Computed values

harmonic transition-state theory on RPBE//rev-vdW-DF2 gives the reaction AlH3(N(CH3)3)* → AlH2(N(CH3)3)* + H* on Ir(111) precovered with 2.5 Me-amd per nm² (1.61 nm² cell, Me-amd: N,N'-dimethylacetamidinate) (remark: may be too fast, as any rise to the separated fragments isn't counted) a base-10 logarithm of the reaction probability per incident gas molecule at 300 °C, if not blocked by the layer of 0.0.
r2SCAN+rVV10//rev-vdW-DF2 gives the reaction CH3CH(CH3)OH* → CH3CH(CH3)O* + H* on Ru(0001) precovered with 1.3 cod per nm² (1.59 nm² cell, cod: 1,5-cyclooctadiene) (remark: the same calculation in rev-vdW-DF2 missed its lab check on clean surfaces' barriers; any barrier to entering the layer is left out) a TS energy vs. gas-phase reactant of -0.33 eV.
rev-vdW-DF2 predicts that Al(CH3) adsorbed on Al/Co-terminated CoAl(110) precovered with 7.7 Al(CH3) per nm² (0.91 nm² cell) has a shortest Al-Co distance (adsorbate Al, surface Co) of 2.35 Å, a shortest bond between an Al atom of the adsorbate and an Al atom of the surface of 2.72 Å, a d(Al–C) in the adsorbate of 1.98 Å and a d(C–H) in the adsorbate of 1.10 Å.
HSE06 on r2SCAN geometries predicts that InGaZnO4:Pb (R3m, 11.1% substitution on the Ga site, [Pb] = 1.4×10²¹ cm⁻³) (crystalline, Ga and Zn in distinct layers, ordered neutral dopants, lattice constants fixed at pristine r2SCAN values, SOC neglected) (remark: not checked against measurements) has a magnetic moment per impurity atom of 1 μB, an on-site magnetic moment of lead of 0.31 μB and a moment carried by the atoms neighbouring lead of 0.54 μB.
HSE06 (relaxed in HSE06) predicts that H_i in a-In-Nb-O (In:Nb = 5:1) (site-averaged value) (remark: a learned potential made the glass; not checked against measurements; only 4 of 12 sites gave a value; in r2SCAN it would probably ionise first at some sites) has a lowest single-hop barrier from metal-bound H to hydroxyl, charge state -1 of 0.95 eV.
PBEsol predicts that the band of the Hf-O stretch of O bonded to two Al and Hf (mixed with the Al-O stretch of O bonded to two Al and Hf; one mode per cell) at the reacting site after the step O-HfCl3* + H2O → O-HfCl2(OH)* + HCl (earlier: HfCl4 binds at O-H and loses Cl as HCl) on hydroxylated α-Al2O3(0001) with a bridging OH density of 15.3 nm⁻² (lateral cell size 1.4 nm²) (remark: the product may have lower forms) has a mean bond distance of the stretching bonds of 1.978 Å.
TASK on r2SCAN geometries predicts that heavily doped CdTe (F-43m) with 1.56% substitution of Te by As ([As] = 2.3×10²⁰ cm⁻³) (without spin-orbit coupling, r2SCAN+rVV10 cell size and shape kept as before doping, periodically spaced neutral dopants) (remark: the same calculation in HSE06 missed its lab check) has a shift of the absorption edge to higher energy of 0.104 eV, a hole effective mass from the plasma frequency of 0.657 m₀ and an intraband plasma frequency of 0.688 eV.
r2SCAN+rVV10 predicts that the reaction O-H* + ZnCl2 → O-ZnCl* + HCl (first ligand exchange) on hydroxylated β-Ga2O3(010), with 5.8 terminal OH and 5.8 bridging OH per nm² (1.37 nm² cell) (remark: not checked against measurements) has a reactant adsorption energy (negative if bound) of -2.01 eV and a ΔE_rxn from the separated reactants to the separated products, at the most favourable site found of -0.98 eV.
r²SCAN predicts that AlSb (F-43m) with Zn on 6.25% of the Al sites (1.1×10²¹ cm⁻³) (periodic array of neutral dopants, at the undoped r2SCAN+rVV10 lattice, no spin-orbit coupling) (remark: the same calculation in HSE06 missed its lab check) has a calculated doping-induced band gap change between the host-like band edges of -0.046 eV.
binary-encounter-Bethe (BEB) theory on Hartree-Fock orbitals with an ωB97M-V threshold predicts that gaseous MgH(OEt) (name: ethoxohydridomagnesium) (remark: not checked against measurements) has an electron energy E_max at peak ionization cross section of 72 eV.
ωB97X-D3(BJ) gives gaseous Zr(NMe2)3(SMe)⁻ (doublet, anion of: tris(dimethylamido)(methanethiolato)zirconium) a maximum N-Zr-S angle of 117 °.
r2SCAN ΔSCF on HSE06 geometries gives a Hf atom (bonded to 6 O at 2.06 to 2.23 Å; 1.9 Å from the defect's centre; 1.5 Å into the monoclinic HfO2 from the interface) at an O vacancy (charge +1; spin moment 1 μB; 0.7 Å into the monoclinic HfO2 from the interface) in a stack of monoclinic HfO2(001) on amorphous SiO2 (remark: atoms' shifts narrowly missed their lab check; one small model of the interface; the mean of any spin-split line; includes a move of the unpaired electrons, which photoemission may not show; the frozen core made Hf's shifts 21% too large in test molecules) a ΔE_B(Hf 4f) relative to the average inside defect-free monoclinic HfO2 of 0.27 eV.
HSE06 on r2SCAN geometries gives an O atom (bonded to 1 In and 3 Zn; 3.75 Å from the defect) at interstitial H (charge -1; as a hydroxyl; nearest metals Zn at 2.2 Å, Zn at 2.4 Å, Zn at 2.5 Å, Zn at 2.5 Å and Zn at 2.6 Å) in amorphous oxide of In and Zn in the atomic ratio 1:3 (remark: such values missed their lab check; a learned potential made the glass; it may ionize in a larger cell; metals trap two of the electrons, and in HSE06 such forms are almost never as stable as charge +1) a nuclear quadrupole coupling constant C_Q of ¹⁷O of 2.79 MHz.
r2SCAN+rVV10//rev-vdW-DF2 gives the elementary step Rh(acac)3* + O* → Rh(acac)2* + CH3C(O)2CHC(CH3)O* (acac = acetylacetonate) on Rh(100) (acac: acetylacetonate) (remark: this method puts whole depositions too far uphill) a ΔE of reaction with adsorbates at infinite separation of -1.50 eV.
ωB97M-V/SMD//B3LYP-D4 gives the second transition state in the aqueous cleavage of the Si-Si bond of Si(OH)3-Si(GeH3)3 (a cluster model of SiGe) by water (3 further explicit waters, in pure water, direct path with no adduct; at this point: H transfer) an intrinsic atomic orbital partial charge on the central silicon atom of 1.97 e and a leaving-silicon IAO charge of -0.25 e.
r²SCAN predicts that an In atom (bonded to 5 O; to 6 O without the defect; 2.40 Å from the defect) at an O vacancy (charge 0; the missing O was bonded to 3 In and 1 Zn; nearest metals In at 2.1 Å, Zn at 2.1 Å, In at 2.1 Å, In at 2.4 Å and In at 3.8 Å) in amorphous oxide of In and Zn in the atomic ratio 5:1 (remark: not checked against measurements; a learned potential made the glass; it may ionize in a larger cell; with the core hole its sign may differ) has an In 1s XPS binding energy shift (initial-state approximation) referenced to the mean of all In sites in the defect-free film of 0.38 eV and an In 1s BE shift (initial state only, same atom, defective minus pristine) of 0.32 eV.